Zn3Cr4O6F6 (space group I-43m); PBE+U; magnetic moment per atom 0.63 Bohr magnetons per atom
RuFe3N (space group C2); PBEsol; magnetic moment per atom 1.32 Bohr magnetons per atom
NbVO4 (space group Cmmm), +2.25% uniaxial strain along [001], other dimensions held; PBEsol; magnetic moment per atom 0.31 Bohr magnetons per atom
BaYCr2O6 (space group P-1); r²SCAN; magnetic moment per atom 0.50 Bohr magnetons per atom
MnAu (space group Pm-3m); PBEsol (remark: not the ground state); magnetic moment per atom 2.02 Bohr magnetons per atom
CdCo2O3 (space group C2/m), +1% biaxial strain in the (001) plane; PBE; magnetic moment per atom 0.00 Bohr magnetons per atom
La3Ni3Si7 (space group Amm2); PBE; magnetic moment per atom 0.00 Bohr magnetons per atom
Ba2FeNbO6 (space group P4/mmm); PBE; magnetic moment per atom 0.43 Bohr magnetons per atom
ZrCr4N5 (space group R-3m); r²SCAN; magnetic moment per atom 1.11 Bohr magnetons per atom
Li5NiF8 (space group C2/m); r²SCAN; magnetic moment per atom 0.21 Bohr magnetons per atom
Ru3HgC (space group Pm-3m), -1% uniaxial strain along [110]; PBEsol (remark: doubtful); magnetic moment per atom 0.00 Bohr magnetons per atom
Li3Ni3TeO8 (space group R-3m), -2.4% biaxial strain in the (0001) plane; r²SCAN; magnetic moment per atom 0.33 Bohr magnetons per atom
Ni2PdSn (space group F-43m), on the lattice of Ni2CuSn; PBE; magnetic moment per atom 0.00 Bohr magnetons per atom
K9TiFe2F18 (space group P-3m1); r²SCAN; magnetic moment per atom 0.30 Bohr magnetons per atom
Sr3Ni2WO9 (space group P-3m1); r²SCAN; magnetic moment per atom 0.13 Bohr magnetons per atom
CrNbTe4 (space group Cmmm); r²SCAN; magnetic moment per atom 0.52 Bohr magnetons per atom
CsCrP2Se7 (space group C2), at 1 GPa; HSEsol; magnetic moment per atom 0.27 Bohr magnetons per atom
LaSc2RuO6 (space group R3), +4.5% shear strain between [0001] and [1-100]; HSE06+D3(BJ)-ATM; magnetic moment per atom 0.10 Bohr magnetons per atom
Mn2CoNiSb2 (space group R3m); PBEsol; magnetic moment per atom 1.17 Bohr magnetons per atom
D03-ordered Fe3Al, at 12 GPa; PBE; magnetic moment per atom 1.42 Bohr magnetons per atom [lab value: Fe3Al (Fm-3m) at ambient pressure: saturation moment per atom = 1.3 μB]
PdCo2P2O8 (space group P2_1/c); PBE+U; magnetic moment per atom 0.61 Bohr magnetons per atom
MnFePd6 (space group P4/mmm); PBE; magnetic moment per atom 1.10 Bohr magnetons per atom
Ti4CoNiCu2 (space group P4mm), +3.6% biaxial strain in the (110) plane; PBE; magnetic moment per atom 0.15 Bohr magnetons per atom
NaNi5O6 (space group C2/m); r²SCAN; magnetic moment per atom 0.75 Bohr magnetons per atom